Calculated properties

According to PET-OMat-S (machine-learned potential), a neutral vacancy on the vanadium sublattice (v_V) in ScV₄Al₈ (space group #139) (26-atom simulation cell, with respect to the elemental phases) has a defect formation energy of 1.58 eV.
According to PBEsol, the (11-20) surface of Co2PdNi5 (space group R3m) (5.0 Å film) has a surface formation energy of 2.48 J/m².
At the PET-OMat-S (machine-learned potential) level, a neutral vacancy on the Nb sublattice (VNb) (site 1 of 2) in SnHfNb₂S₈ (space group #10) (24-atom simulation cell, with respect to the elemental phases) (remark: doubtful: it includes the strain energy of another functional's geometry) shows a defect formation energy of 4.29 eV.
At the HSE06 level, P substituting for Se (next to 4 Hg) in MgHg3Se2Te2 (space group Pmm2) (1 in 8) shows a calculated widest DOS gap near the Fermi level EF of 0.419 eV and a calculated HOMO-LUMO gap of 0.000 eV.
At the PBEsol level, a (010) slab of LiNd₂O₃H (space group #71) (thickness t = 7.3 Å) shows a largest on-site spin moment of 2.854 Bohr magnetons.
According to r2SCAN, a Ga atom occupying a Zn lattice site (GaZn) (site 2 of 3) in Ba₂Zn₄In₃Sn (space group #21) (1 of 12 replaced) has a substitution energy of -0.32 eV.
According to r2SCAN+D3(BJ)-ATM, Sn₂Ag₃AuIn₂Bi₂ (space group #156) has a cell volume per atom of 28.2 Å3/atom.
At the SOGGA level, Ba₂ScZrO₆ (space group #225) shows an electronic DOS in a window of about ±0.4 eV centered on the Fermi energy of 0.727 states/eV per atom.
At the HSE06 level, a Ta atom occupying a Ti lattice site (TaTi) (site 3 of 3) in Ti₅B₆ (space group #65) (1 of 20 replaced) (remark: doubtful: the average over energy may be far from the value at the Fermi level itself, and can even change the other way) shows an electronic DOS in a window of about ±0.4 eV centered on the Fermi energy of 0.288 states/eV per atom.
At the HLE17 level, a two-dimensional structure of SnPt₃S₈ (space group #10) (2 ML) shows an ionization potential of 7.67 eV.
According to LDA, GaAl₂As₂Sb (space group #44) has an orientationally averaged effective hole mass (harmonic average) of 0.151 m_e.
According to r2SCAN, the (0001) surface of MoRu2 (space group P63/mmc) (6.5 Å film) has a work function φ of 4.50 eV.